{"compound": "zincblende Zn0.67Mg0.33O with 4.17% Ti and 4.17% charge-compensating vacancies on the cation sublattice", "system": "stress-free, one quasi-random Zn28Mg16Ti2O48 cell", "method": "r²SCAN+rVV10", "mean net Bader charge of Zn [e]": 1.27, "mean net Bader charge of Mg [e]": 1.73, "mean net Bader charge of Ti [e]": 2.22, "mean net Bader charge of O [e]": -1.41}
{"compound": "amorphous-phase Ru65Nb35", "system": "melt-quenched, atoms at rest", "method": "PBEsol + Kubo-Greenwood", "remark": "the same calculation in r2SCAN missed its lab check on glasses; a learned potential made the glass", "electrical resistivity in the T → 0 limit [micro-ohm cm]": 115}
{"compound": "amorphous In-Ga-O with In:Ga = 1:1", "system": "In atom (bonded to 5 O; 3.96 Å from the defect) at an O vacancy with one H 3.7 Å away (charge -1; as H on metal; the missing O was bonded to 1 In and 2 Ga; the metals nearest to the vacant site are In at 1.5 Å, In at 2.0 Å, In at 2.4 Å, In at 3.3 Å and Ga at 3.3 Å)", "method": "LAK on r²SCAN geometries", "remark": "such values missed their lab check, which had only other elements; a learned potential made the glass; it may ionize in a larger cell; metals trap two of the electrons, and in HSE06 such forms are almost never as stable as charge +1; the sign means little, as η is near 1", "indium-115 quadrupolar coupling C_Q [MHz]": 317}
{"compound": "Ni(iPr-dad)2 adsorbed on Ni/Si-terminated NiSi(111) precovered with 2.6 Si per nm²", "system": "1.54 nm² cell, iPr-dad: 1,4-diisopropyl-1,4-diazabutadiene", "method": "rev-vdW-DF2", "remark": "this method missed its lab check on clean surfaces; it binds differently on the clean surface", "adsorption energy relative to that on the clean surface (positive = destabilized) [eV]": 0.06}
{"compound": "V_N near the SiO2/Al0.25Ga0.75N interface on the polar faces of Al0.25Ga0.75N", "system": "5.9 Å into the Al0.25Ga0.75N from interface 2, the N face, (000-1), of Al0.25Ga0.75N against SiO2, total charge +1, reaction: the N vacancy + H2 → 2 H on its cations", "method": "hybrid DFT (HSE06)", "remark": "one path at one site in one model; the H2 is bound to the site; not checked against measurements", "reverse reaction barrier [eV]": 2.17}
{"compound": "amorphous Ga-Zn-O with Ga:Zn = 5:1", "system": "O atom (neighbours Ga at 1.83 Å (which has 4 O), Ga at 1.85 Å (4 O), Zn at 2.04 Å (4 O)), defect-free, quenched sample 2, 1 eV broadening, energy scale calibrated to ZnO's measured peak", "method": "LAK with a full core hole on r²SCAN geometries", "remark": "not checked against measurements; a learned potential made the glass", "maximum cross-section σ_max of the 1st of 2 O K-edge absorption peaks [Mb]": 1.07, "O K-edge absorption cross section at the 2nd of 2 peaks [Mb]": 0.47}
{"compound": "interstitially dissolved nitrogen just under the stepped (211) face of rhodium", "system": "the most weakly bound atom of an adsorbed layer of 9.9 N atoms/nm² (7 per cell), with the others left on the surface, most stable site 2.15 to 4.3 Å deep", "method": "rev-vdW-DF2", "remark": "metastable, as a structure with another adatom moved lies lower", "greatest distance moved by a host atom under the combined influence of the cell's N atoms [Å]": 0.78, "total host strain energy E_strain from all N atoms in the cell [eV]": 4.47}
{"compound": "zinc-blende indium phosphide", "system": "sodium on the indium site, charge -1, spin 1/2, about C3v symmetry, nucleus: In with 4 P at 2.55 to 2.57 Å, 2.56 Å from the atom with the most spin, mean of 3 alike", "method": "DD-PBE0 on HSE06 geometries", "remark": "the isotropic part lacks core polarization", "A_iso(¹¹⁵In) [MHz]": -87.9, "¹¹⁵In dipolar hyperfine coupling T (A∥ = A_iso + 2T) [MHz]": -2.68}
{"compound": "tantalum nitride", "space_group": "P-6m2, hexagonal", "system": "argon in an interstitial position, Ar takes a site of N and pushes that atom out, under 1 bar of Ar, if no compound forms", "method": "PBEsol on rescaled r²SCAN geometries", "remark": "not checked against measurements; the small cell strains the interstitial, raising its energy; a lower, broken-up form of the interstitial isn't counted", "base-10 logarithm of the solid solubility of argon at 100 °C in atoms per matrix atom": -229.9, "base-10 logarithm of the solid solubility of argon at 400 °C in atoms per matrix atom": -130.5, "base-10 logarithm of the solid solubility of argon at 800 °C in atoms per matrix atom": -84.4}
{"compound": "bromellite (beryllium oxide)", "system": "pair made of a missing oxygen atom and nitrogen on the oxygen site, in the lowest form on its migration path", "method": "DFT (PBEsol)", "remark": "a rival form or path lies close; not checked against measurements", "relaxation volume for q = -1, EF at the VBM [Å^3]": 0.7, "Ω_rel for q = -1 with EF at the conduction-band minimum [Å^3]": -7.0}
{"compound": "rutile TiO2", "space_group": "P42/mnm", "system": "Mn on Ti's site, charge -1, spin 2, about D2h symmetry, nucleus: O with 2 Ti at 1.89 to 1.98 Å and 1 Mn at 1.95 Å, 1.95 Å from the atom with the most spin, mean of 4 alike", "method": "DD-PBE0 on HSE06 geometries", "isotropic hyperfine interaction with the oxygen-17 nucleus [MHz]": -1.17, "uniaxial hyperfine constant b of the oxygen-17 nucleus (A∥ = a + 2b) [MHz]": 1.54, "¹⁷O quadrupole coupling constant [MHz]": -2.92, "Voronoi spin population of the atom [electrons]": 0.010}
{"compound": "Mo4 adsorbed on single-layer 1T-SnS2", "system": "lowest form found, unreacted with the surface", "method": "rev-vdW-DF2", "remark": "the same calculation in r2SCAN+rVV10 missed its lab check; rests on an intact structure that is metastable against reacting with the surface; a cluster reacted with the surface in this method; the flat form isn't level", "Eb = [n E_adatom/slab − E_cluster/slab − (n − 1) E_slab]/n [eV]": -0.51}
{"compound": "the first transition state in the aqueous cleavage of the Si-Si bond of SiH2(SiH3)-SiH3 (a cluster model of silicon) by HF2⁻", "system": "6 further explicit waters, etchant at 1 mol/L, associative path; at this point: Si-F forms", "method": "B3LYP-D4/C-PCM", "Si–Si_LG distance (LG: leaving group) [Å]": 2.343, "imaginary frequency (absolute value) [cm⁻¹]": 95, "r(Si–F, forming) [Å]": 2.133, "∠(forming bond, bond to LG) [°]": 79}
{"compound": "(0001) face of wurtzite-structure ZnO after hydroxylation, carrying 5.6 OH bridges per nm²", "system": "C atom (bonded to 3 H and N; C-N 1.45 Å; one of 4 alike) of intact adsorbed HfCp(NMe2)3, coverage 0.92 per nm²", "method": "PBEsol ΔSCF on r²SCAN+rVV10 geometries", "remark": "its lab check passed, but had no case like this; the slab has an unscreened polarization field; partly dissociated, with a bond stretched by over 18%; the slab's own field lowers the top's lines by roughly 0.2 eV against the substrate's; a bond of the surface opens", "BE(C 1s) relative to E_vac of the surface prior to adsorption (single-line experimental calibration) [eV]": 288.00}
{"compound": "amorphous Al2O3 bearing F, in a rearranged configuration", "system": "one impact of a neutral 15 eV Ar atom, incident along the normal, aimed at a point 0.1 Å from the middle of the widest gap between the top atoms, on a line that passes 0.39 Å from Al 1.4 Å below the top and 1.55 Å from O 0.9 Å below the top, slab at 0 K", "method": "r²SCAN molecular dynamics", "remark": "one trajectory, not a mean; a learned potential made the glass", "total kinetic energy of the atoms remaining at the end of the 209 fs trajectory [eV]": 5.21, "potential-energy increase ΔEp in the final frame, at 209 fs [eV]": 4.90, "dissipated energy E_diss from damping that mimics the surrounding solid (end of run, 209 fs) [eV]": 3.20}
{"compound": "the aqueous cleavage of the Si-O bond of Si(OH)3-OPO(OH)2 (a cluster model of phosphosilicate glass) by H3PO4", "system": "3 further explicit waters, etchant at 1 mol/L, associative path", "method": "PBE0-D3(BJ)/SMD//B3LYP-D4", "remark": "this method missed its lab check", "Gibbs free energy of the product complex relative to the separated reactants at 25 °C [kJ mol⁻¹]": -27.3}
{"compound": "m-hafnium oxide", "system": "oxygen divacancy, on the O site with 4 Hf neighbours at a mean 2.20 Å and the O site with 4 Hf neighbours at a mean 2.20 Å, net spin 0 μB at charge -2 and 1 μB at charge -3", "method": "DFT (r2SCAN)", "remark": "the spin is unsure; one charge would lose its carrier to a band; the host also self-traps holes; such energies were too low in their lab check", "Eem^vert (h⁺ capture, initial q = -3) [eV]": 4.30}
{"compound": "GaN(0001) having three Ga–NH2 and one Ga–NH3 per four top-layer Ga atoms, with 1.0 Ga–NH2 per nm² then converted to Ga–Br", "system": "1.05 nm² cell", "method": "r²SCAN+rVV10", "remark": "the polar slab has an unscreened field", "highest occupied state of the slab's upper half relative to the vacuum level [eV]": -5.63, "lowest unoccupied eigenvalue of the upper half of the slab, aligned to the vacuum level [eV]": -2.11}
{"compound": "H interstitial near where HfO2 meets the (110) face of GaAs", "system": "0.0 Å into the GaAs from interface 2, the lower (110) face of GaAs against HfO2, bonded to 1 H at charge +1, bonded to 1 Hf at charge -1", "method": "hybrid DFT (HSE06)", "remark": "one site in one model; a metastable level; the defect moves or rebonds away from this site; this method missed its lab check", "trap energy ET − EV for the 0/-1 transition, with respect to the GaAs valence band [eV]": 0.53, "E_CBM(GaAs) − ε(0/-1) [eV]": 0.72, "0/-1 trap level above the valence band edge of amorphous HfO2 [eV]": 3.63, "Ec − E(0/-1), amorphous HfO2 [eV]": 1.92}
{"compound": "clean Si0.5Ge0.5(100)-p(2×2) with buckled dimers", "system": "Cl atom (bonded to Mo, and to Si of the surface) of intact adsorbed MoO2Cl2, coverage 0.82 per nm²", "method": "r²SCAN ΔSCF on r²SCAN+rVV10 geometries", "remark": "not checked against measurements; one random arrangement of the alloy; at best metastable, as a reacted form is lower; less sure, as electrons probably drifted into a level that the hole pulls down", "Cl 2p3/2 binding energy minus that of Cl bonded to Mo in gaseous MoO2Cl2 [eV]": -2.01, "final-state effect on the Cl 2p3/2 core-electron binding energy shift from Cl bonded to Mo in gaseous MoO2Cl2 [eV]": -2.39}
{"compound": "W(110), with half a layer of O in threefold hollows (2×1)", "system": "C atom (in C2H6N; bonded to 3 H and N; one of 2 alike) of the adsorbed product of the step Hf(NMe2)4 → Hf(NMe2)3* + NMe2*, coverage 0.88 per nm²", "method": "PBEsol ΔSCF on r²SCAN+rVV10 geometries", "remark": "not checked against measurements; the product may have lower forms", "core-level C 1s binding-energy shift (relative to C bonded to 3 H and N in gaseous Hf(NMe2)4, a mean over 8 such atoms, after adding the adsorbate-free surface's work function) [eV]": -0.53}
{"compound": "Mo(110) with one threefold-site O atom per two top-layer Mo atoms (2×1 periodicity)", "system": "C atom (in C4H10N; bonded to 2 H, N and C; one of 2 alike) of reacted Hf(NEt2)4 (split into C12H30HfN3 (on O) and C4H10N (on Mo)), coverage 0.55 per nm²", "method": "r²SCAN ΔSCF on r²SCAN+rVV10 geometries", "remark": "not checked against measurements; other products may be lower", "core-level C 1s binding-energy shift (relative to C bonded to 2 H, N and C in gaseous Hf(NEt2)4, a mean over 8 such atoms, after adding the adsorbate-free surface's work function) [eV]": -0.43, "initial-state part of the C 1s shift (relative to C bonded to 2 H, N and C in gaseous Hf(NEt2)4, a mean over 8 such atoms, after adding the adsorbate-free surface's work function) [eV]": 1.40, "final-state (screening) part of the C 1s shift (relative to C bonded to 2 H, N and C in gaseous Hf(NEt2)4, a mean over 8 such atoms, after adding the adsorbate-free surface's work function) [eV]": -1.83}
{"compound": "the aqueous cleavage of the Si-N bond of Si(NH2)2(OH)-NHSiH3 (a cluster model of silicon nitride) by HF", "system": "no further explicit waters, etchant at 1 mol/L, associative path", "method": "LC-ωPBE-D3(BJ)/SMD//B3LYP-D4", "remark": "this method missed its lab check", "Gibbs free energy of the product complex relative to the separated reactants at 25 °C [kJ mol⁻¹]": -62.3}
{"compound": "a-SiO2, 2.1 –OSiMe3 + 2.1 –OH per nm²", "system": "one impact of a neutral 50 eV Ar atom, incident along the normal, aimed at a point 0.1 Å from the highest Si atom, on a line that passes 1.55 Å from H 1.8 Å above the top and 1.67 Å from H 1.9 Å above the top, slab at 0 K, depths below the host's highest atom, negative above it", "method": "r²SCAN molecular dynamics", "remark": "the total energy wasn't well conserved; one trajectory, not a mean; a learned potential made the glass", "projectile's kinetic energy 24.6 fs into the simulation [eV]": 4.94, "projectile's kinetic energy 51.1 fs into the simulation [eV]": 1.37, "projectile's kinetic energy 74.4 fs into the simulation [eV]": 1.38}